First-principles data

At the DFT (r2SCAN) level, Cu1 La3 O5 (P3m1, trigonal) (remark: the magnetic order is undecided) shows a maximum magnetic moment on an individual atom of 0.15 μ_B, a μ0M of 0.00 T, a magnitude of the spin polarisation of the Fermi-level density of states of 75 % and a FM stabilisation energy against the most favourable competing order of -2 meV per magnetic atom.

At the DFT (PBEsol) level, Al5 C6 Cr1 Ta12 (P-62m, hexagonal) shows a net magnetization of 0.04 Bohr magnetons per atom.

At the DFT (r2SCAN) level, Ga2 Mo4 Ti1 (P-1, triclinic) shows a net magnetization of 0.00 Bohr magnetons per atom.

At the DFT (r2SCAN) level, Cl4 Cu2 F1 K1 (P-1, triclinic) shows a calculated Eg (direct) of 0.76 eV.